{"compound": "Zn₂GeS₄", "space_group": "I4̄2m, #121", "method": "r²SCAN+rVV10", "D_calc [g/cm^3]": 3.78, "E_hull (compound itself excluded from the hull) [meV per atom]": 2, "cohesion energy [eV atom⁻¹]": 3.54}